compound & space group & system & theory & remark & result & measured \\
\hline
TiCuGa & P-62m & - & HSE & - & mean density of states in a window of roughly ±0.4 eV centred on EF 0.338 states/eV per atom & - \\
orthorhombic Al₂As₃Ga & Cmc2₁, orthorhombic & (010)-oriented surface, 10.4 Å film & LDA & doubtful: it includes the strain energy of another functional's geometry & surface energy γ 0.76 J/m² & - \\
orthorhombic Ag₃AuZn₈Zr₄ & Imm2, orthorhombic & - & PET-OMAD-S (machine-learned potential) & - & polycrystalline shear modulus in the Voigt-Reuss-Hill approximation 44.94 GPa; modulus of elasticity (Hill average) 119.0 GPa; highest Gamma-point phonon wavenumber of the calculated cell 217.2 1/cm; ΔE_mix vs. Cmcm ZrAuZn₂ and Cmcm ZrAgZn₂ 0.484 meV/atom; Hill-averaged Poisson ratio 0.324; polycrystalline longitudinal sound velocity 4.409 km s⁻¹ & - \\
TiNb7 & I4/mmm & (100) surface, 4.6 Å film & HSEsol & - & work function Φ 4.51 eV & - \\
VSe2H & - & sheet & HSE & - & theoretical largest energy gap near the Fermi level 2.415 eV; theoretical gap between the highest occupied and lowest unoccupied levels 2.415 eV & - \\
tetragonal GaPt₂SbTi₂ & I4̄2d, tetragonal & (110)-oriented surface, 8.6 Å film & TASK & - & electron affinity (EA) 3.78 eV & - \\
rhombohedral La₂O₆PbSn & R3, rhombohedral & substitutional nitrogen on the oxygen site (N_O) (3-fold site), 1 in 24 & r²SCAN+rVV10 & - & total magnetization of the cell 1 Bohr magnetons; largest single-site spin moment (m_max) 0.287 Bohr magnetons & - \\
rhombohedral Cr₄MgS₈ & R3̄m, rhombohedral & substitutional titanium on the chromium site (Ti_Cr) (site 2 of 2), 1 in 8 & PBEsol+DMFT & - & max. long-lived d moment (PM state) 2.922 Bohr magnetons; max. instantaneous d moment 3.189 Bohr magnetons & - \\
tetragonal As₂CdSn & P4̄m2, tetragonal & neutral missing arsenic atom (v_As), 32-atom cell, from the pure elements & HSE & doubtful: it includes the strain energy of another functional's geometry & energy of formation 1.69 eV & - \\
As₂MgSn₂ & - & slab cut parallel to the (112̄0) plane, about 8 Å thick (on the ordered crystal's own axes), with Zn for the outermost Sn & HSE & - & E_vac − E_VBM 4.98 eV & - \\
orthorhombic GeTi₅ & Cmmm, orthorhombic & (100)-oriented surface, 3.9 Å film & HISS & - & theoretical Eg 0.00 eV & - \\
orthorhombic Au₄CuGa & Cmmm, orthorhombic & (010)-oriented surface, 16.3 Å film & r²SCAN+D3(BJ)-ATM & - & surface energy γ 1.06 J/m² & - \\
rhombohedral C₅HfMoZr₃ & R3m, rhombohedral & substitutional boron on the carbon site (B_C) (site 3 of 5), 1 in 15 & BEEF-vdW & - & mean density of states in a window of roughly ±0.4 eV centred on EF 0.272 states/eV per atom & - \\
triclinic Pd₃SiSr₃ & P1̄, triclinic & neutral missing strontium atom (v_Sr) (next to 5 Pd and 3 Si), 28-atom cell & AM05 & - & mean density of states in a window of roughly ±0.4 eV centred on EF 0.455 states/eV per atom & - \\
orthorhombic Ca₂Pt₃Si₄Ti & C222, orthorhombic & substitutional palladium on the platinum site (Pd_Pt) (4-fold site), 1 in 9 & BEEF-vdW & doubtful: it includes the strain energy of another functional's geometry & substitutional energy 0.63 eV & - \\
HfNbMn2 & P4/mmm & (110) surface, 8.7 Å film & LDA & - & magnetization M 0.39 Bohr magnetons per atom & - \\
K2Cr3O10 & P21/c & neutral O vacancy (site 4 of 10), 60-atom cell & GGA-PBEsol & - & total magnetization of the cell 2 Bohr magnetons; largest single-site spin moment (m_max) 0.700 Bohr magnetons & - \\
monoclinic La₂O₇Ti₂ & C2/m, monoclinic & neutral missing titanium atom (v_Ti), 33-atom cell & DD-r²SCANH & - & theoretical largest energy gap near the Fermi level 4.708 eV; theoretical gap between the highest occupied and lowest unoccupied levels 4.708 eV & undoped La2O7Ti2 (P21): optical gap = 4.0 eV \\
hexagonal CSeTiZr & P6₃mc, hexagonal & substitutional boron on the carbon site (B_C), 1 in 8 & HISS & - & mean density of states in a window of roughly ±0.4 eV centred on EF 0.190 states/eV per atom & - \\
monoclinic EuF₇Sn & P2₁, monoclinic & (001)-oriented surface, 8.1 Å film & HSE & - & E_vac − E_VBM 11.97 eV & - \\
monoclinic Fe₃Ni & P2/m, monoclinic & substitutional cobalt on the iron site (Co_Fe) (8-fold site), 16.7% Co & PBEsol+DMFT & - & max. long-lived d moment (PM state) 2.199 Bohr magnetons; max. instantaneous d moment 2.567 Bohr magnetons & - \\
Cd3Hg2ZnS6 & P3m1 & - & DD-r²SCANH & - & theoretical largest energy gap near the Fermi level 1.551 eV; theoretical gap between the highest occupied and lowest unoccupied levels 1.551 eV & - \\
tetragonal AsCuPd₅ & P4/mmm, tetragonal & - & r²SCAN-L & - & mean density of states in a window of roughly ±0.4 eV centred on EF 0.610 states/eV per atom & - \\
MgZn3SSe3 & Cm & (010) surface, 8.0 Å film & r²SCAN & - & E_vac − E_VBM 6.27 eV & - \\
cubic CoMgRuSi & F4̄3m, cubic & neutral cobalt-on-ruthenium antisite defect (Co_Ru), 32-atom cell, from the pure elements & r²SCAN & - & energy of formation 0.31 eV & - \\
tetragonal FeIrTi₂ & P4/mmm, tetragonal & (110)-oriented surface, 8.4 Å film & GGA-PBEsol & - & mean density of states in a window of roughly ±0.2 eV centred on EF 0.540 states/eV per atom; largest single-site spin moment (m_max) 0.000 Bohr magnetons & - \\
Ti2CuAl3 & P63/mmc & neutral Ti-on-Al antisite, 36-atom cell & BEEF-vdW & - & mean density of states in a window of roughly ±0.4 eV centred on EF 0.798 states/eV per atom; near-EF spin polarization -11.65 %; total magnetization of the cell 6.742 Bohr magnetons; largest single-site spin moment (m_max) 0.481 Bohr magnetons & - \\
monoclinic AsSc₅Te₅ & C2/m, monoclinic & substitutional lutetium on the scandium site (Lu_Sc) (site 3 of 3), 1 in 20 & HSE & - & mean density of states in a window of roughly ±0.4 eV centred on EF 0.309 states/eV per atom & - \\
monoclinic AlMo₃NbW & Cm, monoclinic & - & r²SCAN & - & mean density of states in a window of roughly ±0.4 eV centred on EF 0.671 states/eV per atom; ΔE_mix vs. C2/m Mo₄WAl and C2/m Nb₄WAl -4.454 meV/atom & - \\
MgSc2InN & P4/mmm & neutral Sc-on-Mg antisite, 30-atom cell & r²SCAN+D3(BJ)-ATM & - & mean density of states in a window of roughly ±0.4 eV centred on EF 0.242 states/eV per atom & - \\
trigonal Al₂Fe₃Si & P3̄m1, trigonal & - & PBEsol+DMFT & - & max. long-lived d moment (PM state) 0.325 Bohr magnetons; max. instantaneous d moment 1.639 Bohr magnetons & - \\
Ga3P2As & Pmn21 & neutral P interstitial, 24-atom cell & r²SCAN & - & largest host-atom relaxation distance 1.325 Å & - \\